{"formula": "diamond-cubic germanium", "case": "Zn_i defect, most stable configuration on the diffusion path", "xc": "HSE06", "remark": "the same calculation in r2SCAN missed its lab check", "relaxation volume in charge state +2 with the Fermi level at the valence band maximum [Å^3]": 17.0, "relaxation volume at charge +2, Fermi level at the bottom of the conduction band [Å^3]": 33.2}
{"formula": "surface-hydroxylated anatase TiO2(001) (4.7 OH_t/nm²)", "case": "surface Ti atom (bonded to 5 O, and to N of the adsorbate; 1.5 Å below the adsorbate-free surface's top heavy atom) beside the adsorbed product of the step O-H* + O-Ti(NMe2)3* → (O)2Ti(NMe2)2* + HNMe2 (earlier: Ti(NMe2)4 binds at O-H and loses NMe2 as HNMe2), surface coverage 0.78 nm⁻²", "xc": "r²SCAN+rVV10", "remark": "the real surface's full reconstruction is left out; the product may have lower forms", "minimum Ti–O bond length [Å]": 1.91, "Ti-O bond length (max) [Å]": 2.07, "interatomic distance of the Ti-N bond (substrate to adsorbate) [Å]": 2.15}
{"formula": "wurtzite BeO", "sg": "P63mc", "case": "interstitial P", "xc": "r2SCAN", "remark": "this charge state isn't settled", "nearest-neighbor P-O distance (charge state +5) [Å]": 1.54, "nearest-neighbor P-O distance (charge state +1) [Å]": 1.66, "nearest-neighbor P-O distance (charge state 0) [Å]": 1.59, "nearest-neighbor P-O distance (charge state -1) [Å]": 1.62}
{"formula": "amorphous ternary oxide containing indium and gallium in a mole ratio of 1 to 2", "case": "O atom (bonded to 3 Ga; 2.82 Å from the defect) at interstitial H (charge +1; as a hydroxyl; nearest metals Ga at 2.5 Å, Ga at 2.5 Å, Ga at 2.7 Å, Ga at 3.3 Å and Ga at 3.5 Å)", "xc": "HSE06 on r²SCAN geometries", "remark": "such values missed their lab check; a learned potential made the glass", "¹⁷O quadrupolar coupling constant C_Q [MHz]": 4.22}
{"formula": "CH3CC(a) → CH2CC(a) + H(a) on the W(110) facet", "xc": "r²SCAN+rVV10//rev-vdW-DF2", "remark": "not checked against measurements", "Δ_rE for separately adsorbed species [eV]": 0.05}
{"formula": "thermal ALD of CuAl2 on Al-terminated θ-CuAl2(001) from Cu(dmap)2, then AlH(CH3)2", "case": "doses: 10 Pa for 2 s then 100 Pa for 10 s, with 5 s purges, dmap: 1-dimethylamino-2-propoxide", "xc": "a mean-field microkinetic model on rev-vdW-DF2 (worse than guessing on published processes)", "remark": "this model missed its lab check; the precursor already loosens a ligand as it lands; the model has no sink for the precursor's carbon, so any that stays limits growth; saturation is unsure, as dense layers rebuild the surface; the cycles deposit an excess of the co-reactant's metal, off the film's composition, with solid Al2O3 favoured; the co-reactant alone keeps depositing its own metal", "net GPC (Al, 400 °C) [atoms/nm²]": 230000, "net GPC (Cu, 400 °C) [atoms/nm²]": 1.3}
{"formula": "ZnO(0001) (wurtzite, hydroxylated, 5.6 bridging OH/nm²)", "case": "surface Zn atom (bonded to 3 O, and to O of the adsorbate; 1.3 Å below the adsorbate-free surface's top heavy atom; Zn-O 1.96 to 2.00 Å, Zn-adsorbate O 1.93 Å) beside intact adsorbed acetic acid, surface coverage 0.92 nm⁻²", "xc": "PBEsol ΔSCF on r²SCAN+rVV10 geometries", "remark": "the slab has an unscreened polarization field; the slab's own field lowers the top's lines by roughly 0.2 eV against the substrate's; its calibration, in a metal, may not carry over; at best metastable, as a reacted form is lower; a bond of the surface opens", "Zn 2p3/2 core-electron binding energy (CEBE) from the adsorbate-free substrate's vacuum level on a scale anchored to one measured line [eV]": 1023.91}
{"formula": "tetragonal HfO2:Mg,Ta (P42/nmc, 6.25% Mg and 12.5% Ta relative to all cations)", "case": "no applied stress, one SQS realization with cell contents Hf26Ta4Mg2O64", "xc": "r²SCAN+rVV10", "remark": "this method missed its lab check; the tetragonal cell is distorted, and is tetragonal only on average; functionals disagree widely", "one third of the trace of the static dielectric tensor at fixed strain": 46.1, "lowest principal clamped static permittivity ε^S": 18.5, "middle principal static relative permittivity at fixed strain": 45.4, "ε_max^S (static, largest principal value)": 74.5}
{"formula": "one F atom replacing one O atom in amorphous In-Ga-Zn oxide (In:Ga:Zn atomic ratio 10:1:1)", "case": "fourfold oxygen site, In–O bonds of 2.15, 2.15, 2.21 and 2.21 Å before substitution, ε_F at the CBM, ½F2 and ½O2 as references", "xc": "r2SCAN", "remark": "a learned potential made the glass; not checked against measurements; one site in one model; in a larger cell the conduction band may take its electrons", "formation energy in charge state -1 [eV]": 3.08}
{"formula": "amorphous ternary oxide containing indium and zinc in a mole ratio of 1 to 3", "case": "O atom (bonded to 1 In and 3 Zn; 3.15 Å from the defect) at interstitial H (charge +1; as a hydroxyl; nearest metals Zn at 2.4 Å, Zn at 2.5 Å, Zn at 2.5 Å, Zn at 2.5 Å and In at 2.6 Å)", "xc": "r2SCAN", "remark": "not checked against measurements; a learned potential made the glass; without the cell's charged background, about 0.2 eV higher per unit of positive charge; with the core hole its sign may differ", "ΔE_B(O 1s, initial state) with respect to the pristine-film O average [eV]": 0.72, "O 1s BE shift (initial state only, same atom, defective minus pristine) [eV]": 0.24}
{"formula": "clean ruthenium (0001) surface", "case": "ordered monolayer of the thiol C11H22S (R-SH → RS* + ½ H2, R = undec-10-enyl), grafting density 4.54 molecules/nm², 2 per simulation cell", "xc": "optB88-vdW on rev-vdW-DF2 geometries", "remark": "this kind of calculation missed its lab check; such changes were mostly too negative; noisy by about 0.05 eV", "work function shift relative to the uncoated surface [eV]": -1.64}
{"formula": "polar Pca2₁ phase of ZrO2 with 6.25 cat.% Al and compensating vacancies on 1.56% of O sites", "case": "(111) epitaxial film, biaxial strain of -1%, alloy modelled by one Zr30Al2O63 SQS, spatially uniform switching by oxygen transit through the metal planes, via Pbcm", "xc": "HSE06 on r²SCAN+rVV10 geometries", "remark": "not checked against measurements; the polar phase is strongly distorted", "energy barrier to polarisation reversal, ΔE_b [meV per formula unit]": 152.9}
{"formula": "bixbyite indium oxide", "sg": "Ia-3", "case": "nearest-neighbor Ge_In–N_O pair, charge +1, spin 1/2, on the In site with 6 O at a mean 2.18 Å, about C1 symmetry, nucleus: In with 5 O at 2.14 to 2.22 Å and 1 N at 2.21 Å, 2.21 Å from the atom with the most spin", "xc": "r²SCAN on HSE06 geometries", "remark": "this charge is never the stable one", "C_Q(¹¹⁵In) [MHz]": 127, "spin density integrated over the atom's Voronoi cell [electrons]": -0.006}
{"formula": "hydroxylated (-111) face of monoclinic-phase HfO2 bearing 2.3 terminal and 2.3 bridging OH groups per square nanometer", "case": "C atom (in C7H11HfN; bonded to H, 2 C and Hf; one of 5 alike) of the adsorbed product of the step O-H* + O-Hf(C5H5)(NMe2)2* → (O)2Hf(C5H5)(NMe2)* + HNMe2 (earlier: HfCp(NMe2)3 binds at O-H and loses NMe2 as HNMe2), surface coverage 0.76 nm⁻²", "xc": "r²SCAN on r²SCAN+rVV10 geometries", "remark": "the product may have lower forms", "Bader charge on C in the ground state [e]": -0.08, "C Bader charge (core-hole state, incl. hole charge) [e]": -1.27, "ΔN_Bader of the adsorbate (core-hole state minus ground state, overestimates charge transfer)": 0.19, "range of initial-state C 1s core-level shifts among like atoms (max − min) [eV]": 0.23}
{"formula": "SiHF* → SiF* + H* on C49 TiSi2(021) (Si-terminated, a < c < b setting)", "xc": "harmonic transition-state theory on optB88-vdW//rev-vdW-DF2", "remark": "the same calculation in rev-vdW-DF2 missed its lab check on barriers", "log10(k_1/s⁻¹), forward step, T = 200 °C": 9.8, "log10(k_1/s⁻¹), forward step, T = 300 °C": 10.4, "log10(k_1/s⁻¹), forward step, T = 400 °C": 10.8, "log10 of the reverse rate constant in s⁻¹ at 300 °C, per site at unit coverages": 6.9}
{"formula": "aqueous equilibrium [La(H2O)9]³⁺ ⇌ [La(OH)(H2O)7]²⁺ + H2O + H⁺", "xc": "PBE0-D3(BJ)/SMD//B3LYP-D4 with no outer waters and a literature proton hydration energy", "remark": "the same calculation in ωB97M-V/SMD missed its lab check; the method's mean absolute error on like measurements is 4.1 log units", "−log K_a at 25 °C": 11.7}
{"formula": "near-interface oxygen vacancy in a-HfO2/a-InGaZn4O7", "case": "0.2 Å deep in the a-HfO2 layer measured from interface 1, bonded to 2 Hf and 1 Zn", "xc": "TASK", "remark": "one site in one model; one charge is only metastable; the defect moves or rebonds away from this site; includes a wider rearrangement of the stack; not converged with the cell's size; a lower structure may be missing; the same calculation in HSE06 missed its lab check", "trap energy E_T − E_V for the +2/+1 transition, with respect to the a-InGaZn4O7 valence band [eV]": 5.09}
{"formula": "gaseous CCl2BrI", "case": "name: bromodichloroiodomethane", "xc": "ωB97M-V//ωB97X-D3(BJ)", "remark": "not checked against measurements", "EA_v [eV]": 0.68, "adiabatic electron affinity (EA_a) [eV]": 1.76, "vertical detachment energy of the anion [eV]": 2.83}
{"formula": "gaseous AsO2Br⁺", "case": "doublet, cation of: bromodioxoarsenic", "xc": "ωB97X-D3(BJ)", "minimum center–ligand bond length r(As–O) [Å]": 1.576, "center-to-ligand d_max(As–O) [Å]": 1.721, "internuclear separation R(As–Br) [Å]": 2.180, "Br-As-O bond angle (min.) [deg]": 105, "largest angle subtended at As by Br and O [deg]": 132, "oxygen–arsenic–oxygen angle [deg]": 123}
{"formula": "the reaction 1/2 TiSi2(s) + SiH2I2(g) → 2 Si(s) + 1/2 TiI4(g) + H2(g)", "xc": "optB88-vdW//rev-vdW-DF2", "remark": "this method missed its lab check, putting depositions too far uphill", "E_elec(products) − E_elec(reactants) [eV]": -0.55, "reaction free energy ΔG(T = 200 °C, p_i = 1 bar for each gas) [eV]": -0.74, "reaction free energy ΔG(T = 300 °C, p_i = 1 bar for each gas) [eV]": -0.78, "reaction free energy ΔG(T = 400 °C, p_i = 1 bar for each gas) [eV]": -0.82}
{"formula": "amorphous InGaZnO4 with a low mass density of 5.53 g cm⁻³", "case": "Zn atom (bonded to 4 O; to 5 O without the defect; 2.86 Å from the defect) at interstitial H (charge -1; as H on metal; nearest metals Zn at 1.7 Å, In at 1.9 Å, Zn at 2.9 Å, In at 2.9 Å and In at 3.4 Å)", "xc": "r2SCAN", "remark": "not checked against measurements; a learned potential made the glass; usually not the lowest form at this charge; without the cell's charged background, about 0.2 eV higher per unit of positive charge; with the core hole its sign may differ", "ΔE_B(Zn 1s, initial state) with respect to the pristine-film Zn average [eV]": -0.15, "Zn 1s BE shift (initial state only, same atom, defective minus pristine) [eV]": -0.04}
{"formula": "substitutional chlorine impurity (Cl_O) in amorphous Ga2O3", "case": "E_F = E_C, with ½Cl2 and ½O2 as reference states", "xc": "HISS", "remark": "a learned potential made the glass; not checked against measurements", "formation energy spread (1σ) over sites at charge +1 [eV]": 0.55, "formation energy spread (1σ) over sites at charge -1 [eV]": 0.70}
{"formula": "loss of a neutral Ir atom on electron ionization of gaseous Ir(NH3) to leave NH3⁺ and 2 free electrons", "xc": "PBE0-D3(BJ)//ωB97X-D3(BJ)", "remark": "not checked against measurements", "0 K thermochemical limit for the reaction [eV]": 10.96}
{"formula": "zinc-blende GaAs", "sg": "F-43m", "case": "interstitial Ru, in its lowest form at each charge", "xc": "HSE06", "(+1/0) charge transition level above the VBM at -1.5% hydrostatic volume change [eV]": 0.608, "(+1/0) charge transition level above the VBM at +1.5% hydrostatic volume change [eV]": 0.579, "ε(+1/0) − E_VBM at -2% (001) biaxial strain, lowest-energy orientation [eV]": 0.679, "ε(+1/0) − E_VBM at +2% (001) biaxial strain, lowest-energy orientation [eV]": 0.512, "defect level E(+1/0) − E_v in the most stable orientation, uniaxially stressed along [110] to -1% strain [eV]": 0.574, "defect level E(+1/0) − E_v in the most stable orientation, uniaxially stressed along [110] to +1% strain [eV]": 0.572}
{"formula": "silicon carbide (SiC)", "sg": "P6_3mc", "case": "N substituting for Si at the (0001) single Shockley-type stacking fault, (3,1) in Zhdanov notation,, 4H polytype, Zhdanov stacking sequence running towards the silicon face, in the +1 charge state", "xc": "r²SCAN (VASP)", "QTAIM charge of N in the site adjacent to the fault plane [e]": -0.6, "d_min(N–C) at the site closest to the fault plane [Å]": 1.685, "N off-site displacement (site nearest the fault plane) [Å]": 0.00, "Q_Bader(N), far from the fault [e]": -0.6, "smallest nitrogen–carbon separation well away from the fault [Å]": 1.679, "off-center displacement of N far from the fault [Å]": 0.01}
{"formula": "HF-induced Si-Br cleavage in Si(SiH3)3-Br (halogen-etched Si cluster model, aqueous)", "case": "no further explicit waters, etchant at 1 mol/L, direct path with no adduct", "xc": "PBE0-D3(BJ)/SMD//B3LYP-D4", "remark": "this method missed its lab check", "Gibbs free energy of the reactant complex relative to the separated reactants at 25 °C [kJ/mol]": 21.5, "ΔG(separated reactants → TS, 25 °C) for concerted Si–F formation, Si–Br cleavage and H transfer [kJ/mol]": 153.2, "relative free energy of the product complex (PC) at 25 °C, with the sum of the isolated reactants set to zero [kJ/mol]": 23.7}
{"formula": "gas-phase dissociative electron attachment e⁻ + CoCl2(SMe2) → CoCl(SMe2) + Cl⁻", "xc": "ωB97M-V//ωB97X-D3(BJ)", "remark": "not checked against measurements", "0 K thermochemical limit for the reaction [eV]": 0.04}
{"formula": "α-cristobalite SiO2(101) surface with 4.9 single silanol groups per nm²", "case": "surface O atom (bonded to H and Si, and to In of the adsorbate; level with the adsorbate-free surface's top heavy atom) beside the adsorbed product of the step O-InMe2* + H2O → O-InMe(OH)* + CH4 (earlier: InMe3 binds at O-H and loses Me as CH4), surface coverage 0.61 nm⁻²", "xc": "r²SCAN on r²SCAN+rVV10 geometries", "remark": "the product may have lower forms", "Bader charge on O in the ground state [e]": -1.46, "O Bader charge (core-hole state, incl. hole charge) [e]": -0.91}
{"formula": "isolated slab with 2 metal-atom layers built from bulk non-polar Pbcn Hf0.5Zr0.5O2 in the (110) orientation", "case": "pristine surface, alternating planes of hafnium and zirconium, indexed using lattice parameters 5.0, 5.7 and 5.2 Å", "xc": "r²SCAN+rVV10", "remark": "this method missed its lab check; the film left that phase as it relaxed, and what it became depends on the search", "percent change in the distance between cation planes 1 and 2 with respect to the bulk (counting inward from each surface and averaging the two) [%]": -4.2}
{"formula": "gaseous GeCl2(NH2)2⁺", "case": "doublet, cation of: diaminodichlorogermane", "xc": "ωB97X-D3(BJ)", "ZPE [eV]": 1.477}
{"formula": "amorphous 1:1:4 indium-gallium-zinc oxide", "case": "Ga atom (neighbours O at 1.83, 1.83 and 1.87 Å; nearest metal Zn at 2.88 Å; 1.66 Å from the defect) with the most spin in its sphere at an O vacancy (charge +1; the missing O was bonded to 1 Ga and 2 Zn; nearest metals Ga at 1.7 Å, Zn at 1.9 Å, Zn at 2.8 Å, Ga at 3.3 Å and Zn at 3.4 Å)", "xc": "r2SCAN", "remark": "a learned potential made the glass; this form is never the stable one in HSE06", "atomic s spin population ρ_s in the PAW sphere [electrons]": 0.066, "p-orbital spin population in the atom's PAW sphere [electrons]": 0.093, "d-projected spin population within the atomic PAW sphere [electrons]": 0.010}
{"formula": "cleavage by aqueous HBr of the Ti–N bond in a Ti(OH)3-NHTi(OH)3 cluster modeling the oxidized surface of titanium nitride", "case": "3 additional explicit water molecules, 1 M preassociated etchant, incoming ligand binds to the metal first", "xc": "ωB97M-V/SMD//B3LYP-D4", "remark": "this method missed its lab check; the change with temperature is unreliable; the metal has fewer neighbors than in many solids, so may react far more easily than its film; the metal may hold too few waters; ωB97M-V's barriers on metals are below measured ones; forms with a further bridge, which can be much lower, were left out", "Gibbs energy of activation at 80 °C taken as the largest increase from the reactants or any preceding minimum [kJ/mol]": 33.9, "log10 of the pseudo-first-order Eyring rate constant per bond in s⁻¹ at 80 °C and 1 mol/L preassociated etchant": 7.9}